Simulation summary

Calculations on ZrCoNiCu [Pmmm] (on the lattice of TiCoNiCu) with SevenNet-0 (machine-learned potential) yield a G<sub>VRH</sub> of 72.04 GPa, a modulus of elasticity (Hill average) of 200.6 GPa, a polycrystalline Poisson's ratio ν (Hill average) of 0.392, a longitudinal wave speed c<sub>L</sub> in a polycrystal of 6.552 km s⁻¹, a transverse sound velocity v<sub>t</sub> of the polycrystalline aggregate of 2.761 km s⁻¹ and an elastic Debye temperature θ<sub>D</sub> of 406.4 K.
With PET-OMat-S (machine-learned potential), we obtain for Hg<sub>3</sub>CdSe<sub>2</sub>Te<sub>2</sub> [R3m] a G<sub>VRH</sub> of 13.88 GPa, a modulus of elasticity (Hill average) of 36.95 GPa, a C11 of 59.79 GPa, a C12 of 27.34 GPa, a C13 of 22.76 GPa and a C33 of 63.21 GPa.
With SevenNet-0 (machine-learned potential), we obtain for Ba<sub>2</sub>PbS<sub>3</sub> (barium lead sulfide) [P-3m1] (lattice fixed to that of Ba<sub>2</sub>CaS<sub>3</sub>) a G<sub>VRH</sub> of 21.36 GPa, a modulus of elasticity (Hill average) of 56.51 GPa, a C11 of 84.51 GPa, a C12 of 38.13 GPa, a C13 of 42.21 GPa and a C33 of 66.47 GPa.
Calculations on LaCuSb (lanthanum copper antimonide) [P6<sub>3</sub>/mmc] with PET-MAD-S 1.6 (machine-learned potential) yield a G<sub>VRH</sub> of 31.92 GPa, a modulus of elasticity (Hill average) of 82.16 GPa, a C11 of 102.6 GPa, a C12 of 34.78 GPa, a C13 of 54.89 GPa and a C33 of 84.73 GPa.
With EAM (force field), we obtain for Pd<sub>5</sub>Au intermetallic [C2/m] a G<sub>VRH</sub> of 43.10 GPa, a modulus of elasticity (Hill average) of 120.0 GPa, a polycrystalline Poisson's ratio ν (Hill average) of 0.392, a longitudinal wave speed c<sub>L</sub> in a polycrystal of 4.257 km s⁻¹, a transverse sound velocity v<sub>t</sub> of the polycrystalline aggregate of 1.795 km s⁻¹ and an elastic Debye temperature θ<sub>D</sub> of 244.6 K.
With SevenNet-0 (machine-learned potential), we obtain for Hg<sub>5</sub>S<sub>3</sub>Se<sub>2</sub> [Cm] a G<sub>VRH</sub> of 11.04 GPa, a modulus of elasticity (Hill average) of 30.63 GPa, a polycrystalline Poisson's ratio ν (Hill average) of 0.387, a longitudinal wave speed c<sub>L</sub> in a polycrystal of 2.858 km s⁻¹, a transverse sound velocity v<sub>t</sub> of the polycrystalline aggregate of 1.229 km s⁻¹ and an elastic Debye temperature θ<sub>D</sub> of 135.3 K.
With MACE-MPA-0 (machine-learned potential), we obtain for Ca<sub>2</sub>MnBiO<sub>6</sub> (calcium manganese bismuth oxide) [C2/m] a G<sub>VRH</sub> of 53.53 GPa, a modulus of elasticity (Hill average) of 138.6 GPa, a polycrystalline Poisson's ratio ν (Hill average) of 0.294, a longitudinal wave speed c<sub>L</sub> in a polycrystal of 5.738 km s⁻¹, a transverse sound velocity v<sub>t</sub> of the polycrystalline aggregate of 3.097 km s⁻¹ and an elastic Debye temperature θ<sub>D</sub> of 436.6 K.
Calculations on Co<sub>3</sub>Al<sub>2</sub>Se<sub>6</sub> (cobalt aluminum selenide) [R3] with MACE-MPA-0 (machine-learned potential) yield a G<sub>VRH</sub> of 17.85 GPa, a modulus of elasticity (Hill average) of 47.44 GPa, a C11 of 71.66 GPa, a C12 of 35.69 GPa, a C13 of 27.34 GPa and a C33 of 93.41 GPa.
Calculations on Y4Ag3In [P4/mmm] with PET-MAD-S 1.6 (machine-learned potential) yield a G<sub>VRH</sub> of 26.56 GPa, a modulus of elasticity (Hill average) of 69.82 GPa, a C11 of 89.57 GPa, a C12 of 50.97 GPa, a C13 of 49.61 GPa and a C33 of 85.29 GPa.
With SevenNet-l3i5 (machine-learned potential), we obtain for PtPd<sub>15</sub> intermetallic [P-6m2] a G<sub>VRH</sub> of 49.88 GPa, a modulus of elasticity (Hill average) of 136.2 GPa, a C11 of 249.7 GPa, a C12 of 150.7 GPa, a C13 of 114.5 GPa and a C33 of 260.3 GPa.
Calculations on Ta<sub>7</sub>Nb intermetallic [Pmmm] with MACE-MPA-0 (machine-learned potential) yield a G<sub>VRH</sub> of 32.08 GPa, a modulus of elasticity (Hill average) of 91.26 GPa, a polycrystalline Poisson's ratio ν (Hill average) of 0.422, a longitudinal wave speed c<sub>L</sub> in a polycrystal of 3.933 km s⁻¹, a transverse sound velocity v<sub>t</sub> of the polycrystalline aggregate of 1.442 km s⁻¹ and an elastic Debye temperature θ<sub>D</sub> of 185.0 K.
Calculations on Pd<sub>2</sub>Pt<sub>2</sub>Si (palladium platinum silicide) [Cmmm] with PET-OMat-S (machine-learned potential) yield a G<sub>VRH</sub> of 52.10 GPa, a modulus of elasticity (Hill average) of 142.7 GPa, a polycrystalline Poisson's ratio ν (Hill average) of 0.369, a longitudinal wave speed c<sub>L</sub> in a polycrystal of 4.333 km s⁻¹, a transverse sound velocity v<sub>t</sub> of the polycrystalline aggregate of 1.973 km s⁻¹ and an elastic Debye temperature θ<sub>D</sub> of 264.7 K.
Calculations on MgHg7S4Se4 [P3m1] with PET-OMat-S (machine-learned potential) yield a G<sub>VRH</sub> of 15.05 GPa, a modulus of elasticity (Hill average) of 40.58 GPa, a C11 of 64.54 GPa, a C12 of 36.29 GPa, a C13 of 30.85 GPa and a C33 of 75.63 GPa.
Calculations on Ni<sub>2</sub>Mo intermetallic [P6<sub>3</sub>/mmc] with EAM (force field) yield a G<sub>VRH</sub> of 59.86 GPa, a modulus of elasticity (Hill average) of 159.3 GPa, a C11 of 251.5 GPa, a C12 of 113.8 GPa, a C13 of 106.6 GPa and a C33 of 252.2 GPa.
With GFN1-xTB (tight binding), we obtain for Nb<sub>8</sub>Re intermetallic [I4/mmm] a G<sub>VRH</sub> of 44.43 GPa, a modulus of elasticity (Hill average) of 116.2 GPa, a C11 of 145.2 GPa, a C12 of 73.82 GPa, a C13 of 77.87 GPa and a C33 of 154.9 GPa.
With PBEsol, we obtain for CaNiO (calcium nickel oxide) [P4<sub>2</sub>/mmc] a G<sub>VRH</sub> of 52.65 GPa, a modulus of elasticity (Hill average) of 135.7 GPa, a C11 of 287.5 GPa, a C12 of 64.51 GPa, a C13 of 47.89 GPa and a C33 of 133.8 GPa.